DFT results

hybrid DFT (HSE06) gives CoPd5 in P-62m, #189 (+1.5% biaxial strain in the (10-10) plane) (remark: doubtful: the cells may be in different spin or electronic states, so their differences needn't come from the stated change) a magnetic moment per atom of 0.66 Bohr magnetons per atom.
hybrid DFT (HSE06) predicts that Cd3Mn2SeTe4 in I-4m2, #119 (on the lattice of Cd3Zn2SeTe4) has a magnetic moment per atom of 1.00 Bohr magnetons per atom.
TM gives MnZn2CoSe4 in P-42m, #111 (+1.5% uniaxial strain along [001]) a magnetic moment per atom of 1.00 Bohr magnetons per atom.
LDA+SOC predicts that VTe2 in P-6m2, #187 has a magnetic moment per atom of 0.28 Bohr magnetons per atom.